DFT results

| formula | symmetry | case | functional | result |
|---|---|---|---|---|
| Au3Ag6In2 | C2/m | - | MS1 | density of states within about 0.4 eV of the Fermi level 0.275 states/eV per atom |
| La2Ni9Sc | No. 166 | - | SOGGA | density of states within about 0.4 eV of the Fermi level 1.012 states/eV per atom |
| NiPdPt2Zr4 | No. 1 | P1 order with 67% unlike pairs | HSE06 | density of states within about 0.4 eV of the Fermi level 0.596 states/eV per atom |
| ordered Sn0.5625Si0.4375 | No. 156 | -1.5% biaxial strain in the (0001) plane | MS2 | density of states within about 0.4 eV of the Fermi level 0.173 states/eV per atom |
| O3PbSn | No. 227 | at 6 GPa | r2SCAN+SOC | density of states within about 0.4 eV of the Fermi level 0.498 states/eV per atom |
| NbO6Sr2V | No. 12 | spins alternating (001) planes | r2SCAN | density of states within about 0.4 eV of the Fermi level 0.254 states/eV per atom; largest spin moment on one atom 1.521 μB |
| S7TeVW3 | No. 156 | spins ferromagnetic | PBEsol | density of states within about 0.4 eV of the Fermi level 0.203 states/eV per atom; spin polarisation near the Fermi level -23.43 %; largest spin moment on one atom 0.616 μB |
| AuSb3Sn2 | No. 8 | Imm2 order | PBEsol | density of states within about 0.4 eV of the Fermi level 0.212 states/eV per atom; energy relative to the Cc order 2.733 meV/atom |
| Au3Mo4O12 | No. 204 | on the lattice of Mo4Cu3O12 | PBEsol | density of states within about 0.4 eV of the Fermi level 0.297 states/eV per atom |
| Cu4NiPt | No. 6 | - | HSEsol | density of states within about 0.4 eV of the Fermi level 0.311 states/eV per atom |
| Al2CoO8S | No. 65 | +1.6% biaxial strain in the (001) plane | r2SCAN-L | density of states within about 0.4 eV of the Fermi level 0.158 states/eV per atom; spin polarisation near the Fermi level -68.35 %; largest spin moment on one atom 0.669 μB |
| CaLaYCu6 | P6/mmm | - | r2SCAN | density of states within about 0.4 eV of the Fermi level 0.604 states/eV per atom |